| crystal | space group | case | functional | remark | surface energy [J/m^2] |
|---|---|---|---|---|---|
| LaO2 | Amm2 | (010) surface plane, d_slab = 5.6 Å | DFT (PBEsol) | - | 1.10 |
| Ge5S2SeTe2 | Cm | (010) surface, 4.0 Å film | hybrid DFT (HSE06) | doubtful: it includes the strain energy of another functional's geometry | 0.09 |
| Sc4S | R-3m | (10-11) surface, 5.8 Å film | DFT (r2SCAN) | doubtful: the cells may differ in a second way, such as a distortion that only some of them made, so their differences needn't come from the stated change | 0.96 |
| PbSrSe2 | R-3m | (11-20) surface plane, d_slab = 4.4 Å | MS0 | doubtful: it includes the strain energy of another functional's geometry | 0.37 |
| Au2Pd | R-3m | (11-20) surface plane, d_slab = 5.7 Å | DFT-LDA | doubtful: it includes the strain energy of another functional's geometry | 1.95 |
| Sn2Al2GaRhSc3 | Amm2 | (010) surface plane, d_slab = 6.0 Å | DFT (r2SCAN) | - | 1.12 |
| K3F2Br | Immm | (010) surface plane, d_slab = 13.1 Å | HSE12 | doubtful: it includes the strain energy of another functional's geometry | 0.20 |
| Ni2Pt2Fe | R3m | (11-20) surface plane, d_slab = 5.3 Å | EAM (force field) | - | 2.51 |
| Cu5HfSc4 | P4/mmm | (101) surface plane, d_slab = 9.4 Å | MS1 | doubtful: it includes the strain energy of another functional's geometry | 1.82 |
| AlZnBa2 | R3m | (11-20) surface plane, d_slab = 6.7 Å | hybrid DFT (HSE06) | doubtful: it includes the strain energy of another functional's geometry | 0.49 |
| HfAuAg | P4/mmm | (110) surface, 7.5 Å film | DFT (r2SCAN) | - | 1.32 |
| Ru4Ir | R-3m | (10-11) surface, 6.9 Å film | DFT (r2SCAN) | - | 3.15 |